Simulation summary

Within DFT-PBEsol, a neutral V vacancy (site 1 of 3) in KV5S8 in C2/m (28-atom cell) is found to have a N(E) within ~0.4 eV of EF of 0.593 states/eV per atom, a total spin magnetic moment of the cell of 0.000 μB, a largest local magnetic moment (spin contribution) of 0.000 μB and an electron spin polarization in an energy window around EF of 0.22 %.
Within DFT (LDA), Ba₄In₂O in I4₁/amd is found to have a N(E) within ~0.4 eV of EF of 0.382 states/eV per atom.
TiV₅Sb₂ in P4̄m2 was studied in HSEsol, where its N(E) within ~0.4 eV of EF equals 0.638 states/eV per atom.
Within optB88-vdW, a Sn substitutional on Ni in KNa₂NiO₂ in I4/mmm (1 in 5) is found to have a N(E) within ~0.4 eV of EF of 0.454 states/eV per atom, an electron spin polarization in an energy window around EF of -77.79 %, a total spin magnetic moment of the cell of 3.822 μB and a largest local magnetic moment (spin contribution) of 0.756 μB.